r2SCAN run on a-TaAuTi (atomic ratio Ta:Au:Ti = 56:35:9) (remark: a learned potential made the glass; some cells are partly ordered) finished: Kubo-Greenwood resistivity at 300 K = 176 μΩ cm
r2SCAN+rVV10 run on amorphous B63Al37 oxynitride with 24% N (remark: a learned potential made the glass) finished: longitudinal speed of sound = 7.31 km/s, transverse speed of sound = 3.98 km/s
HSE06 run on a-Ta2O5, Yb atom occupying a Ta site (remark: this method missed its lab check; a learned potential made the glass; often inside a band) finished: standard deviation over sites of the vertical level above valence band (charge 0 to -1) = 0.17 eV
r2SCAN+rVV10 run on a-In19.2Zn10.4Zr10.4O60 (remark: a learned potential made the glass; this method failed its lab check; its conductivities tend to be low) finished: Allen-Feldman thermal conductivity (600 K) = 0.958 W/(m K)